Calculated properties

Crystal & Space group & System & Method & Remark & Result \\
\hline
SrNiZnGe$_{2}$ & F222 & - & r²SCAN & - & near-Fermi-level density of states (DOS, window half-width ≈ 0.4 eV) 0.439 states/eV per atom; G$_{H}$ 44.13 GPa; modulus of elasticity (Hill average) 111.6 GPa; polycrystalline Poisson's ratio ν (Hill average) 0.265; isotropic aggregate V$_{P}$ 4.645 km s⁻¹; shear sound speed (polycrystalline) 2.627 km s⁻¹ \\
Ti$_{2}$Au$_{2}$AlTl & P-4m2 & - & HISS & - & G$_{H}$ 51.66 GPa; modulus of elasticity (Hill average) 137.0 GPa; mixing energy relative to TiAuAl and TiAuTl in the F-43m structure -3.144 meV atom⁻¹; polycrystalline Poisson's ratio ν (Hill average) 0.326; isotropic aggregate V$_{P}$ 4.429 km s⁻¹; shear sound speed (polycrystalline) 2.252 km s⁻¹ \\
FeRh$_{2}$Sn & I4/mmm & - & SOGGA & - & near-Fermi-level density of states (DOS, window half-width ≈ 0.2 eV) 0.805 states/eV per atom; average band velocity magnitude at E$_{F}$ 2.834 10⁵ m/s; electron spin polarization in an energy window around E$_{F}$ -62.98 %; maximum local spin moment 3.096 μ_B \\
In$_{2}$F$_{3}$(1 1 0) slab & C2/m & 8.2 Å thick layer & MGGAC & - & electron affinity (EA) 3.41 eV \\
Sn$_{3}$PbF$_{12}$ & P4/mmm & - & PET-MAD-S 1.6 (machine-learned potential) & - & maximum zone-centre phonon frequency ω$_{max}$ of the modelled cell 589.4 cm-1 \\
Sc$_{4}$PdIn$_{3}$ & P4/mmm & - & WC & - & near-Fermi-level density of states (DOS, window half-width ≈ 0.4 eV) 0.776 states/eV per atom \\
YScN$_{2}$(0 0 1) slab & I4$_{1}$/amd & 13.9 Å thick layer & PBEsol & - & E$_{surf}$ 1.16 J m-2 \\
Sb2Te5 & C2/m & sheet, 2 layers & HISS+SOC & - & electron affinity (EA) 4.35 eV \\
ordered InP$_{0.5}$Sb$_{0.5}$(0 1 0) slab & Cm & 10.9 Å thick layer & PBEsol & - & IP 4.84 eV \\
CdSr$_{2}$Ca$_{2}$O$_{5}$ & Cm & - & PBEsol & - & heat of formation -2.56 eV atom⁻¹ \\
B5P2AsSb2 & R3m & (11-20) surface, 6.9 Å film & PBEsol & - & theoretical lowest direct band-gap energy E$_{dir}$ 0.495 eV \\
dinickel silicide(1 1 1) slab & Fm-3m & 9.1 Å thick layer & HSE06 & doubtful: it includes the strain energy of another functional's geometry & E$_{surf}$ 1.28 J m-2 \\
Pu$_{2}$Ni$_{2}$Sn & P4/mbm & Co incorporated on the Ni sublattice (CoNi), doped with 12.5% cobalt & PBEsol & not the ground state; doubtful & near-Fermi-level density of states (DOS, window half-width ≈ 0.4 eV) 2.628 states/eV per atom; electron spin polarization in an energy window around E$_{F}$ 78.70 %; maximum local spin moment 4.606 μ_B \\
ordered Cd$_{0.8}$Zn$_{0.2}$Te(1 0 0) slab & I-4 & 5.1 Å thick layer & PBEsol & - & E$_{surf}$ 0.42 J m-2 \\
Nb$_{2}$W$_{4}$PtAl & Pm & - & r²SCAN+rVV10 & doubtful: it includes the strain energy of another functional's geometry & heat of formation -0.11 eV atom⁻¹ \\
SbSe$_{2}$ & C2/m & - & HSE06+D3(BJ) & - & theoretical largest E$_{g}$ near the Fermi energy 1.244 eV; theoretical E$_{LUMO}$ − E$_{HOMO}$ 1.244 eV \\
AgAuAl$_{2}$ & P-1 & - & PET-OMat-S (machine-learned potential) & - & heat of formation -0.23 eV atom⁻¹ \\
Sn$_{2}$GeCl$_{8}$ & P2$_{1}$/c & - & r²SCAN & doubtful: it includes the strain energy of another functional's geometry & heat of formation -0.99 eV atom⁻¹ \\
ordered Hg$_{0.25}$Zn$_{0.75}$Se$_{0.125}$S$_{0.125}$Te$_{0.75}$ & Cm & - & r²SCAN & - & heat of formation -0.50 eV atom⁻¹ \\
BaVAsO$_{6}$(11-20) slab & P312 & 5.0 Å thick layer & HISS & - & IP 9.58 eV \\
strontium zirconium oxide(1 1 0) slab & C2/c & 11.1 Å thick layer & HSE06 & - & theoretical lowest direct band-gap energy E$_{dir}$ 3.588 eV \\
RhCu$_{5}$(1 1 0) slab & P4/mmm & 3.7 Å thick layer & PBEsol & - & E$_{surf}$ 2.01 J m-2 \\
TiSn$_{3}$S$_{2}$Se$_{6}$ & Cm & sheet, 2L & HSE06+D3 & doubtful & electron affinity (EA) 5.68 eV \\
In6AlP6As & P1 & S substituting for P (site 4 of 6), 1 in 12 & HSE06 & - & theoretical largest E$_{g}$ near the Fermi energy 1.233 eV; theoretical E$_{LUMO}$ − E$_{HOMO}$ 0.000 eV \\